DFT results

At the r2SCAN ΔSCF on r2SCAN+rVV10 geometries level, a surface Hf atom (bonded to 6 O; 1.7 Å below the adsorbate-free surface's top heavy atom) beside reacted SiMe3Cl (split into C3H9Si (on N) and Cl (on Hf)) on monoclinic HfO2(001) after amination, with bridge-bonded NH2 at 3.8 nm⁻² and bridge-bonded OH at 3.8 nm⁻² (adsorbed at an areal density of 0.95/nm²) (remark: its lab check passed, but had no case like this; the surface is metastable, as it has a lower form; its calibration, in a metal, may not carry over; other products may be lower; less sure for a transition metal in a compound) shows a Hf 4f7/2 core-level binding energy (CLBE, from the surface's pre-adsorption vacuum level, aligned to one measured peak) of 20.85 eV.
At the optB88-vdW//rev-vdW-DF2 level, CH3N* → CH3* + N* on Co/Si-terminated CoSi2(110) (remark: the same calculation in rev-vdW-DF2 missed its lab check) shows an energy barrier for the surface reaction from the adsorbed initial state of 2.25 eV.